{"compound": "Cl-terminated Si(001)-(2×1) except at the reaction site", "system": "reaction GeH4(g) → GeH3* + H* (dissociative adsorption) at the two atoms of one dimer (bare Si and bare Si), 2.36 nm² simulation cell", "method": "transition-state theory on HSE06-D3(BJ)//r2SCAN+rVV10 with a CCSD(T) cluster correction", "remark": "r2SCAN+rVV10 missed its lab check on barriers", "common logarithm of the barrier-crossing frequency per free site, in s⁻¹, from the gas at 1 Torr and 400 °C": 3.5, "common logarithm of the barrier-crossing frequency per free site, in s⁻¹, from the gas at 1 Torr and 600 °C": 3.4, "common logarithm of the barrier-crossing frequency per free site, in s⁻¹, from the gas at 1 Torr and 800 °C": 3.4, "common logarithm of the barrier-crossing frequency per free site, in s⁻¹, from the gas at 1 Torr and 1000 °C": 3.4, "log10 k_ads→TS (k in s⁻¹) at 400 °C": 9.6, "log10 k_ads→TS (k in s⁻¹) at 600 °C": 10.2}